Calculated properties

| Crystal | Symmetry | System | Theory | Remark | Result | lab value |
|---|---|---|---|---|---|---|
| rhombohedral Ag2Au | R-3m, rhombohedral | - | DFT-PBE | - | density of states within about 0.2 eV of the Fermi energy 0.267 states/eV per atom; mean carrier speed at the Fermi energy 12.89 10⁵ m/s; Drude ħω_p (rms average over x, y and z) 8.534 eV; ħω_p,ab 8.863 eV; ħω_p,c 7.835 eV; directionally averaged resistivity–mean free path product 8.994 10⁻¹⁶ Ω m² | - |
| trigonal LiTiSe2 | P-3m1, trigonal | in the unit cell of LiTiS2 | DFT (r2SCAN) | - | density of states within about 0.2 eV of the Fermi energy 0.468 states/eV per atom; mean carrier speed at the Fermi energy 4.150 10⁵ m/s | - |
| trigonal Au2SnIn | P3m1, trigonal | - | DFT-PBE | doubtful | density of states within about 0.2 eV of the Fermi energy 0.371 states/eV per atom | - |
| cubic Li2CuGe | F-43m, cubic | - | DFT (LDA) | - | density of states within about 0.2 eV of the Fermi energy 0.247 states/eV per atom; mean carrier speed at the Fermi energy 9.689 10⁵ m/s; Hill shear modulus 51.62 GPa; isotropic Young's modulus in the Voigt–Reuss–Hill (VRH) scheme 125.8 GPa; elastic stiffness coefficient c11 109.0 GPa; elastic stiffness coefficient c12 57.11 GPa | - |
| beta1-Cu3Al | Fm-3m, cubic | - | DFT-PBEsol | - | density of states within about 0.2 eV of the Fermi energy 0.265 states/eV per atom; mean carrier speed at the Fermi energy 11.81 10⁵ m/s; Drude ħω_p (rms average over x, y and z) 9.145 eV; directionally averaged resistivity–mean free path product 7.062 10⁻¹⁶ Ω m² | - |
| fcc Pd | - | -3% biaxial (001) strain at constant perpendicular cell length | DFT-PBE | - | density of states within about 0.2 eV of the Fermi energy 2.073 states/eV per atom; mean carrier speed at the Fermi energy 2.979 10⁵ m/s; Drude ħω_p (rms average over x, y and z) 7.545 eV; ħω_p,ab 7.561 eV; ħω_p,c 7.515 eV; directionally averaged resistivity–mean free path product 3.997 10⁻¹⁶ Ω m² | unstrained Pd (Fm-3m): plasma energy 6.5 eV (crystalline, Drude range up to 0.16 eV, damping 0.16 eV, optical), plasma energy 6.5 eV (crystalline, Drude fit), plasma energy 5.5 eV |
| hexagonal close-packed Mg | - | pressurized to 4 GPa | DFT (r2SCAN) | - | density of states within about 0.2 eV of the Fermi energy 0.346 states/eV per atom; mean carrier speed at the Fermi energy 9.883 10⁵ m/s; Drude ħω_p (rms average over x, y and z) 7.298 eV; ħω_p,ab 7.146 eV; ħω_p,c 7.593 eV; directionally averaged resistivity–mean free path product 10.41 10⁻¹⁶ Ω m² | - |
| tetragonal BaPd2P2 | I4/mmm, tetragonal | - | optB88-vdW | - | density of states within about 0.2 eV of the Fermi energy 0.423 states/eV per atom | - |